Simulation summary

Q: What does DFT (PBEsol) give for randomly placed Zr atoms on Al sites in Al3Zr (I4/mmm) (D023 structure, 12.0 per 100 lattice sites, or 16% of the Al sites)?
A: The closest Zr···Zr contact is 2.78 Å, the minimum interatomic distance r_min for Zr-Al pairs is 2.75 Å and the closest Al···Al contact is 2.65 Å.